DFT results

We ran PET-MAD-S 1.6 (machine-learned potential) on tetragonal Cd1 Cl2 F2 K2 (I4/mmm, #139) (remark: without LO-TO splitting) and found that its highest zone-center phonon frequency is 428 cm⁻¹.